First-principles data

Ba2AgPH2 (space group P63/mmc) by DFT (r2SCAN) -> mass density 4.88 g/cm³, atomization energy per atom 3.24 eV/atom